| Formula | Symmetry | System | Functional | Remark | Result |
|---|---|---|---|---|---|
| rhombohedral ordered FeSi$_{0.875}$Ge$_{0.125}$ | R3 | - | DFT-PBEsol | - | transverse speed of sound in a polycrystal 4.575 km/s; elastic Debye temperature 682.8 K |
| tetragonal TaW$_5$Mo$_4$ (110) | P4/mmm | 4.5 Å film | DFT-r2SCAN | doubtful | density of states within about 0.2 eV of the Fermi level 1.030 states/eV per atom |
| monoclinic ScAu$_8$Ag$_2$ (100) | C2/m | 7.1 Å film | DFT-HSE06 | - | computed band gap 0.0 eV |
| rhombohedral KYIn$_2$Cl$_6$ | R3 | $\mathrm{V_{Cl}}$[0] (site 2 of 2), 30-atom cell, from the pure elements | DFT-HSE06 | doubtful: it includes the strain energy of another functional's geometry | defect formation energy 3.7 eV |
| stannite Cu$_2$HgSiTe$_4$ | - | $\mathrm{S_{Te}}$, 1 in 16 | PBEsol0 | - | computed widest gap near the Fermi level 1.469 eV; computed gap between filled and empty levels 1.469 eV |
| Sr3BeN2O | P4/mmm | (110) surface, 5.3 Å film | DFT-PBEsol | - | surface energy 0.6 J/m² |
| orthorhombic FeGaGe (010) | Fddd | 8.5 Å film | HSE12s | - | density of states within about 0.2 eV of the Fermi level 0.298 states/eV per atom; spin polarisation near the Fermi level -7.66 %; largest spin moment on one atom 3.067 μB |
| Ca2Nb2O7 | C2/m | (110) surface, 5.5 Å film | r2SCAN+rVV10 | - | electron affinity 2.7 eV |
| weberite-type Y$_3$TaO$_7$ | C222$_1$ | - | MACE-MPA-0+D3(BJ) (machine-learned potential) | - | bulk modulus 142 GPa |
| hexagonal LaPd$_6$Si$_4$ | P$\bar{6}$m2 | $\mathrm{Ge_{Si}}$ (9-fold site), 1 in 12 | DFT-PBEsol | - | density of states within about 0.4 eV of the Fermi level 0.442 states/eV per atom |
| δ-Al3Ni2 | P-3m1 | As substituting for Ni, 1 in 18 | HSE12 | - | density of states within about 0.4 eV of the Fermi level 0.164 states/eV per atom |
| hexagonal TaNi$_6$Zn | P$\bar{6}$m2 | - | DFT-r2SCAN | - | density of states within about 0.4 eV of the Fermi level 0.829 states/eV per atom |
| monoclinic Co$_3$Ni$_2$O$_8$ (100) | C2/m | 4.4 Å film | DFT-PBEsol | - | computed band gap 0.0 eV |
| hexagonal Hf$_3$Zr$_3$MnSn$_2$ | P$\bar{6}$2m | - | r2SCAN+rVV10 | - | energy of formation -0.4 eV per atom |
| RhNi$_3$ | - | (100) slab, about 8 Å thick ({0001} on the underlying hexagonal axes), with Pd for the outermost Ni | DFT-PBEsol | - | density of states within about 0.2 eV of the Fermi level 1.394 states/eV per atom; spin polarisation near the Fermi level -37.98 %; largest spin moment on one atom 0.908 μB |
| cubic Cs$_2$MnBr$_6$ (110) | Fm$\bar{3}$m | 11.2 Å film | DFT-HSE06 | - | ionization potential 7.0 eV |
| trigonal Y$_2$HfN$_3$ | P$\bar{3}$m1 | - | MS1 | - | density of states within about 0.4 eV of the Fermi level 0.181 states/eV per atom |
| orthorhombic Cu$_2$SiS$_3$ | Imm2 | - | DFT-r2SCAN | doubtful | hole mass (harmonic mean over directions) 1.204 m_e |
| orthorhombic HfCoGe (001) | Pnma | 10.7 Å film | vdW-DF-C09 | - | work function 3.5 eV |
| TaNb4VC3 | P3m1 | Si substituting for C (next to 3 Nb and 3 V), 1 in 12 | DFT-r2SCAN | - | substitution energy 2.9 eV |
| BaCrS2 | P4/nmm | (100) surface, 11.4 Å film | DFT-r2SCAN | - | work function 3.4 eV |
| orthorhombic Cu$_2$AlTeSe$_2$ | Cmc2$_1$ | - | WC | doubtful: it includes the strain energy of another functional's geometry | energy of formation -0.3 eV per atom |
| orthorhombic ordered Ta$_{0.5}$Nb$_{1.5}$Ga | Amm2 | - | PET-OMAD-S (machine-learned potential) | - | transverse speed of sound in a polycrystal 2.407 km/s; elastic Debye temperature 313.9 K |
| Y2NCl3 | Pbcn | neutral N vacancy, 24-atom cell, from the pure elements | DFT-PBEsol | - | defect formation energy 4.7 eV |